{"formula": "Br2ClTi", "sg": "Ama2", "xc": "optPBE-vdW", "cell volume per atom [Å^3/atom]": 27.8}
{"formula": "(001)-oriented PtTa8 surface", "sg": "Fmmm", "case": "20.5 Å thick layer", "xc": "v2-sregTM", "work function [eV]": 4.86}
{"formula": "(11-20)-oriented Au3Cu surface", "sg": "R-3m", "case": "4.3 Å thick layer", "xc": "GGA-PBEsol", "density of states within about 0.2 eV of the Fermi energy [states/eV per atom]": 0.310}
{"formula": "(001)-oriented GeO4Si surface", "sg": "P21/c", "case": "4.7 Å thick layer", "xc": "r²SCAN", "E_vac − E_CBM [eV]": 3.51}
{"formula": "SeSi2", "case": "Bi_Se defect in a sheet, 1 of 16 replaced", "xc": "HISS", "remark": "doubtful", "valence band maximum below the vacuum level [eV]": 5.36}
{"formula": "(101)-oriented AsCuZr4 surface", "sg": "P4/mcc", "case": "8.3 Å thick layer", "xc": "HSE", "remark": "doubtful: it includes the strain energy of another functional's geometry", "surface energy [J/m^2]": 1.72}
{"formula": "Co2Cu4Ni5", "sg": "Cm", "xc": "r²SCAN", "net magnetic moment μ [μB per atom]": 0.60}
{"formula": "(10-10)-oriented Y2Zn3Zr surface", "sg": "P-3m1", "case": "16.8 Å thick layer", "xc": "HISS", "work function [eV]": 3.14}
{"formula": "Ti12Mo2FeNi", "sg": "Cmmm", "xc": "r²SCAN", "mass density [g/cm³]": 5.772, "average distance from each atom to its closest neighbor [Å]": 2.668, "cell length a [Å]": 6.162, "cell length b [Å]": 13.35, "unit cell dimension c [Å]": 6.159, "average distance from Fe to its 8 nearest neighbors [Å]": 2.599}
{"formula": "rhombohedral potassium niobium oxide", "sg": "R3m", "case": "Ta_K defect, 1 of 7 replaced", "xc": "r²SCAN", "cell length a [Å]": 5.687, "unit cell dimension c [Å]": 6.990, "atomic volume change ΔΩ/Ω0 [%]": 1.000}
{"formula": "CsK2Sb (potassium cesium antimonide)", "sg": "Fm-3m", "case": "Se_Sb defect, 1 of 8 replaced", "xc": "r²SCAN", "cell length a [Å]": 8.623, "avg. dopant–NN distance (8 neighbors) [Å]": 3.688, "atomic volume change ΔΩ/Ω0 [%]": -0.765}
{"formula": "Ir3MoTi4", "sg": "I4/mmm", "case": "V_Ir^0 defect (site 1 of 2), 32-atom cell, chemical potentials of the pure elements", "xc": "r²SCAN", "E_form [eV]": 3.87}